DFT results

Y4N2S2Se (C2/m), (010) surface, 3.8 Å film by HISS (remark: doubtful: it includes the strain energy of another functional's geometry) → specific surface energy 0.91 J m⁻²
ordered Rb0.5K2.5P (No. 156), (11-20) face, t_film = 11.3 Å by HSE06 → specific surface energy 0.24 J m⁻²
Ag4 Au4 Pt1 (No. 139), (100) face, t_film = 8.5 Å by PBEsol → specific surface energy 1.27 J m⁻²
Y2Cu2Ga (Cmmm), (110) surface, 3.9 Å film by r2SCAN → specific surface energy 1.44 J m⁻²
ordered Mg0.2Hg0.4Zn0.4Se (No. 119), (100) face, t_film = 8.3 Å by HISS (remark: doubtful: it includes the strain energy of another functional's geometry) → specific surface energy 0.32 J m⁻²
Sc2Ti2Ge2N (I4/mmm), (100) surface, 8.0 Å film by r2SCAN → specific surface energy 1.70 J m⁻²
Au2 Ba1 Mg1 Zn1 (No. 119), (100) face, t_film = 8.7 Å by HISS (remark: doubtful: it includes the strain energy of another functional's geometry) → specific surface energy 0.74 J m⁻²
Ga1 In2 Mg1 (No. 119), (110) face, t_film = 8.8 Å by optB88-vdW (remark: doubtful: it includes the strain energy of another functional's geometry) → specific surface energy 0.53 J m⁻²
Al3 Co1 Ni2 Ru2 (No. 160), (11-20) face, t_film = 4.1 Å by SevenNet-0 (machine-learned potential) → specific surface energy 1.85 J m⁻²
Ga2 Se1 Y2 (No. 166), (11-20) face, t_film = 8.2 Å by r2SCAN → specific surface energy 1.25 J m⁻²
triclinic copper tungstate (No. 2), (110) face, t_film = 6.9 Å by PBEsol (remark: not the ground state) → specific surface energy 0.78 J m⁻²
ordered InAs0.4Sb0.6 (No. 12), (110) face, t_film = 7.8 Å by TM (remark: doubtful: it includes the strain energy of another functional's geometry) → specific surface energy 0.44 J m⁻²
Sr2CdO3 (P-3m1), (10-10) surface, 6.1 Å film by HSE06 (remark: doubtful: the cells may differ in a second way, such as a distortion that only some of them made, so their differences needn't come from the stated change) → specific surface energy 1.14 J m⁻²
Ba2PtPd (P21/m), (010) surface, 6.9 Å film by SG4 → specific surface energy 0.68 J m⁻²
Mo4 Ti1 (No. 166), (0001) face, t_film = 13.6 Å by optB86b-vdW (remark: doubtful: it includes the strain energy of another functional's geometry) → specific surface energy 3.16 J m⁻²
Cu2 Ge1 Hg1 S2 Se2 (No. 42), (110) face, t_film = 5.6 Å by LDA (remark: doubtful: it includes the strain energy of another functional's geometry) → specific surface energy 0.56 J m⁻²